Simulation summary

amorphous In-Zn oxide (In:Zn = 1:1), H on metal at an O vacancy holding one H (charge +1); r²SCAN (remark: such values missed their lab check, which had only other elements; a learned potential made the glass; some sites include a lasting rearrangement of the glass); ²H C_Q magnitude (mean of 12 sites) 0.045 MHz; magnitude of the ²H NQCC C_Q, lowest of 12 sites 0.025 MHz; unsigned quadrupolar coupling C_Q of the ²H nucleus, greatest value among 12 sites 0.071 MHz; SD (1σ) of abs(C_Q) for ²H over 12 sites 0.013 MHz
amorphous phase of InGaZnO4 (3 K/ps quench), H on metal at an O vacancy holding one H (charge -1; with two electrons trapped on metals); LAK on r2SCAN geometries (remark: such values missed their lab check, which had only other elements; a learned potential made the glass; some sites may ionize in a larger cell; some sites include a lasting rearrangement of the glass; most sites are probably less stable than at charge +1); size of the quadrupole coupling C_Q of ²H (mean over the 4 sites where it's bonded to 2 In) 0.057 MHz; size of the quadrupole coupling C_Q of ²H (mean over the 3 sites where it's bonded to 1 In and 1 Zn) 0.057 MHz
amorphous Ga-Zn oxide (Ga:Zn = 2:1), hydroxyl's H at interstitial H (charge +1); r²SCAN (remark: such values missed their lab check, which had only other elements; a learned potential made the glass; some sites include a lasting rearrangement of the glass); ²H C_Q magnitude (mean of 6 sites) 0.187 MHz; magnitude of the ²H NQCC C_Q, lowest of 6 sites 0.108 MHz; unsigned quadrupolar coupling C_Q of the ²H nucleus, greatest value among 6 sites 0.241 MHz; SD (1σ) of abs(C_Q) for ²H over 6 sites 0.049 MHz
In-Ga-Zn oxide (amorphous, 5:1:6 metal atomic ratio), hydroxyl's H at interstitial H (charge +1); r²SCAN (remark: such values missed their lab check, which had only other elements; a learned potential made the glass; some sites include a lasting rearrangement of the glass); ²H C_Q magnitude (mean of 16 sites) 0.248 MHz; magnitude of the ²H NQCC C_Q, lowest of 16 sites 0.161 MHz; unsigned quadrupolar coupling C_Q of the ²H nucleus, greatest value among 16 sites 0.304 MHz; SD (1σ) of abs(C_Q) for ²H over 16 sites 0.045 MHz; site-averaged ²H NMR quadrupolar coupling magnitude C_Q (8 sites whose oxygen is bonded to 2 indium and 1 zinc neighbours) 0.249 MHz; site-averaged ²H NMR quadrupolar coupling magnitude C_Q (5 sites whose oxygen is bonded to 1 indium and 2 zinc neighbours) 0.240 MHz